First-principles data

When P on C's site next to a vacancy of C in 4H-SiC [P63mc] (on the hexagonal site of C and the quasi-cubic site of C, net spin 1 μB at charge +2 and 0 μB at charge +1, in a metastable form at charge +2) is calculated with r2SCAN (remark: such values missed their lab check), the photoluminescence linewidth at 0 K for recombination of a conduction-band electron with the defect in charge state +2 is 0.38 eV.